Simulation summary

Formula & Symmetry & Method & Remark & Calculated E$_g$ [eV] & observed \\
\hline
K2CoCr4O14·2H2O & P-1 & HSE06 hybrid DFT & - & 2.95 & - \\
ZrWAl & R$\bar{3}$m, rhombohedral & r2SCAN meta-GGA & - & 0.00 & - \\
Cs3In3(PO4)4 & C2/c & HSE06 hybrid DFT & - & 5.19 & - \\
BaSnV2O8 & C2/m & HSE06 hybrid DFT & - & 4.84 & - \\
RbNaCo$_2$Cl$_8$ & P1, triclinic & HSE06 hybrid DFT & - & 2.53 & - \\
KPrGeSe$_4$ & P2$_1$, monoclinic & HSE06 hybrid DFT & 4f levels left out & 2.52 & - \\
VIr$_5$ & Cmmm, orthorhombic & r2SCAN meta-GGA & - & 0.00 & - \\
indium monoarsenide (InAs) & P4$_2$/mnm, tetragonal & HSE06 hybrid DFT & - & 0.55 & InAs (zincblende, F-43m): band gap = 0.35 eV (298 K, direct) \\
ordered Ba$_{0.8}$Ca$_{0.2}$Te & R$\bar{3}$m, rhombohedral & r2SCAN+rVV10 & - & 1.81 & - \\
MgMnInO$_4$ & P4$_1$22, tetragonal & r2SCAN+U & - & 1.39 & - \\
La$_6$AgIn & I4/mmm, tetragonal & r2SCAN meta-GGA & - & 0.00 & - \\
cerium(III) vanadium(III) oxide (CeVO$_3$) & P2$_1$/c, monoclinic & HSE06 hybrid DFT & - & 2.68 & - \\
Ac2ClF5 & Immm & HSE06 hybrid DFT & - & 7.43 & - \\
Sr$_2$CoRhO$_5$ & Cmc2$_1$, orthorhombic & HSE06 hybrid DFT & - & 2.18 & - \\
NpCCl & C2/m, monoclinic & HSE06 hybrid DFT & - & 0.45 & - \\
C$_7$H$_6$CoN$_4$ & C2/c, monoclinic & HSE06 hybrid DFT & - & 4.12 & - \\
FrBi$_4$F$_{13}$ & I$\bar{4}$, tetragonal & r2SCAN meta-GGA & - & 5.56 & - \\
CeS$_3$ & P2$_1$/m, monoclinic & HSE06 hybrid DFT & - & 1.71 & - \\
Sn5(PO4)6 & R-3 & r2SCAN meta-GGA & - & 4.40 & - \\
Zr$_4$Co$_3$Zn & Pmm2, orthorhombic & r2SCAN meta-GGA & - & 0.00 & - \\
PbCd2Cl6 & P-31m & HSE06 hybrid DFT & - & 4.50 & - \\
Th6IrCl15 & Im-3m, cubic & r2SCAN+rVV10 & - & 1.00 & - \\
C$_6$H$_{10}$Cl$_2$N$_4$ & P2$_1$/c, monoclinic & HSE06 hybrid DFT & - & 1.77 & - \\
Y$_2$Pd$_2$Ag$_3$ & C2/m, monoclinic & r2SCAN meta-GGA & - & 0.00 & - \\
Ta$_7$Mo & Cmmm, orthorhombic & r2SCAN meta-GGA & - & 0.00 & - \\
NaScGe2Cl8 & P-1, triclinic & HSE06 hybrid DFT & - & 3.99 & - \\
CaLaNi2Ga4 & Amm2 & r2SCAN meta-GGA & - & 0.00 & - \\
Ca$_3$Ag$_2$Ga$_2$ & Pbcm, orthorhombic & r2SCAN meta-GGA & - & 0.00 & - \\
C11H12Cl2 & P-1 & HSE06 hybrid DFT & - & 6.01 & - \\
C16H16O6 & P-1 & HSE06 hybrid DFT & - & 3.81 & - \\
Mg$_2$VO$_3$ & P$\bar{3}$m1, trigonal & GW (G0W0 from r2SCAN) & - & 2.92 & - \\
MgMnTe2 & P-4m2 & HSE06 hybrid DFT & - & 3.23 & - \\